DFT results

At the r²SCAN level, BrCsI$_2$Pb (space group Cmc2$_1$) shows a mean distance from Br to its 2 nearest neighbours of 3.084 Å.
According to r²SCAN+rVV10, BrClGe$_2$O$_2$Zn (space group P$\bar{1}$) has a mean distance from Br to its 2 nearest neighbours of 2.584 Å.
At the rev-vdW-DF2 level, BrClITi (space group P2$_1$/m) shows a mean distance from Br to its 2 nearest neighbours of 2.572 Å and a mean distance from Cl to its 2 nearest neighbours of 2.405 Å.
According to r²SCAN, Br$_2$CdI$_4$InRb (space group C2) has a mean distance from Br to its 2 nearest neighbours of 2.779 Å and a mean distance from I to its 2 nearest neighbours of 2.956 Å.